compound & functional & remark & jump rate per path along the easiest diffusion direction at 25 °C [s⁻¹] & jump rate per path along the easiest diffusion direction at 100 °C [s⁻¹] & jump rate per path along the easiest diffusion direction at 250 °C [s⁻¹] & jump rate per path along the easiest diffusion direction at 400 °C [s⁻¹] \\
\hline
single nitrogen atom on the (111) face of copper & transition-state theory on PBEsol with r²SCAN+rVV10's prefactor & the same calculation in r2SCAN+rVV10 missed its lab check on barriers & 1.9e+08 & 1.7e+09 & 2.1e+10 & 8.7e+10 \\
one Co atom adsorbed on the Ru(0001) slab with an applied equibiaxial tensile strain of 1.5% & transition-state theory on RPBE with r²SCAN+rVV10's prefactor & not checked against measurements & 7e+07 & 6e+08 & 7e+09 & 2.7e+10 \\